Simulation summary

Within BEEF-vdW, O at the Cl position (OCl) in RbGeF₂Cl (space group P2₁/m) (sublattice concentration 1/6) (remark: doubtful: it includes the strain energy of another functional's geometry) is found to have a substitution energy E_sub of 0.59 eV.
Within r²SCAN, O at the As position (OAs) (site 3 of 3) in InGa₅PAs₅ (space group P2) (sublattice concentration 1/10) is found to have a substitution energy E_sub of -0.42 eV.
As at the Si position (AsSi) in Ti₅GeSi₂ (space group Fmmm) (sublattice concentration 1/8) was studied in r2SCAN-L (remark: doubtful: it includes the strain energy of another functional's geometry), where its substitution energy E_sub equals -0.43 eV.
Within MACE-MPA-0+D3(BJ) (machine-learned potential), Lu substituting for Hf (site 1 of 2) in HfSnS4 (space group P3m1) (1 in 6) is found to have a substitution energy E_sub of 0.07 eV.
Within r2SCAN+D3(BJ), S at the O position (SO) (site 1 of 2) in ScGe₂TaO₈ (space group I4̄m2) (sublattice concentration 1/32) is found to have a substitution energy E_sub of 4.34 eV.
Within HSE, K at the Ba position (KBa) in Ba₂CuN₂ (space group I4/mmm) (sublattice concentration 1/10) is found to have a substitution energy E_sub of 2.48 eV.
Sr at the La position (SrLa) in LaYBi (space group I4/mmm) (sublattice concentration 1/10) was studied in PET-MAD-S 1.6 (machine-learned potential), where its substitution energy E_sub equals 0.61 eV.
Pd at the Ir position (PdIr) (next to 12 Ir) in MoIr₇ (space group Fm3̄m) (sublattice concentration 1/28) was studied in r²SCAN, where its substitution energy E_sub equals 0.32 eV.
Within optB88-vdW, Na substituting for Rb in RbAuC2 (space group P4/mmm) (1 in 8) (remark: doubtful: it includes the strain energy of another functional's geometry) is found to have a substitution energy E_sub of 0.67 eV.
Within GGA-PBEsol, Cu at the Hg position (CuHg) in AgHg₂GaTe₄ (space group I4̄2m) (sublattice concentration 1/8) is found to have a substitution energy E_sub of 0.39 eV.
Cs substituting for Rb in RbCu2I3 (space group Pnma) (1 in 8) was studied in vdW-DF2 (remark: doubtful: it includes the strain energy of another functional's geometry), where its substitution energy E_sub equals -0.22 eV.
Within MACE-MPA-0 (machine-learned potential), Cd at the Al position (CdAl) in Pd₂Al (space group Pnma) (sublattice concentration 1/8) is found to have a substitution energy E_sub of 1.75 eV.
Within GGA-PBEsol, Ni at the Ru position (NiRu) in Hf₂MoRu (space group P4/mmm) (sublattice concentration 1/8) is found to have a substitution energy E_sub of 0.57 eV.
Ga at the Al position (GaAl) (site 2 of 2) in Sr₃LaTaAl₃O₁₂ (space group Amm2) (sublattice concentration 1/6) was studied in PET-MAD-S 1.6 (machine-learned potential), where its substitution energy E_sub equals 3.26 eV.
Within PET-OMat-S (machine-learned potential), Sb at the Te position (SbTe) (site 1 of 6) in Sn₃Ge₅Se₂Te₆ (space group Cm) (sublattice concentration 1/18) is found to have a substitution energy E_sub of 0.66 eV.
Within GAM, P at the Te position (PTe) (site 6 of 6) in Cd₃Hg₂ZnTe₆ (space group P1) (sublattice concentration 1/18) (remark: doubtful: it includes the strain energy of another functional's geometry) is found to have a substitution energy E_sub of 1.58 eV.